PBEsol on HSE06 geometries gives the Sr–W complex (Sr_{Hf}–W_{Hf}) in monoclinic HfO2 in P2_1/c, #14 (charge -1, spin 1/2, about C1 symmetry, nucleus: Hf with 7 O at 2.04 to 2.22 Å, 3.39 Å from the atom with the most spin) (remark: hardly checked against measurements for such a metal; the isotropic part lacks core polarization) an A_iso(¹⁷⁷Hf) of 25.9 MHz and a ¹⁷⁷Hf dipolar HFC A_dip (A∥ = A_iso + 2A_dip) of 0.77 MHz.